Calculated properties

YScAl2N4 (R-3m, no. 166) / DFT-PBE / conduction-band effective mass 0.33 mₑ
Pb8TeSSe6 (P2/m) / DFT-r2SCAN (remark: doubtful) / conduction-band effective mass 0.16 mₑ
In6Ga6TeS2Se9 (P31m, no. 157) / DFT (LDA) / conduction-band effective mass 0.07 mₑ
CaMg3Se4 (Pm-3m) / DFT-r2SCAN / conduction-band effective mass 0.30 mₑ
Pb3SnGe2P6 (P31m, no. 157) / r²SCAN+D3(BJ) / conduction-band effective mass 0.33 mₑ
wulfenite (PbMoO4) (I41/a, no. 88) / DFT-PBEsol / conduction-band effective mass 0.96 mₑ
SrPbTiSnO6 (F-43m, no. 216) / DFT-PBEsol (remark: doubtful) / conduction-band effective mass 0.77 mₑ
AlB2N3 (I-4m2, no. 119) / r²SCAN+rVV10 (remark: doubtful) / conduction-band effective mass 0.42 mₑ
HfGeSi2O8 (I-4m2, no. 119) / WC / conduction-band effective mass 0.37 mₑ
MgZn4O5 (I-4, no. 82) / DFT-r2SCAN / conduction-band effective mass 0.24 mₑ
Sc3InN4 (C2/m, no. 12) / DFT-r2SCAN / conduction-band effective mass 0.38 mₑ
orthorhombic GeS (Pnma, no. 62), sheet, 1-layer-thick film / rVV10 (remark: doubtful) / conduction-band effective mass 0.27 mₑ
W2Se3S (Cm, no. 8) / rev-vdW-DF2 (remark: doubtful) / conduction-band effective mass 0.53 mₑ
KRbAl2Ge2O8 (P3, no. 143) / DFT-PBE / conduction-band effective mass 0.45 mₑ
CaPbZr2O6 (Pmm2, no. 25) / DFT-PBEsol (remark: doubtful) / conduction-band effective mass 0.88 mₑ
CdZnAlGa3O8 (R3m, no. 160) / DFT (LDA) / conduction-band effective mass 0.25 mₑ